First-principles data

HfNbO6Sr2 in I4/m, biaxially strained by -0.75% in the (100) plane / PBEsol / electronic density of states near the Fermi level (within about 0.2 eV): 0.236 states/eV per atom / strain energy: 1.677 meV per atom / average in-plane stress (σxx + σyy)/2 (tensile > 0): -2.561 GPa
ordered Ta0.5Nb0.5O2 in Cmmm / PBE / electronic density of states near the Fermi level (within about 0.2 eV): 0.470 states/eV per atom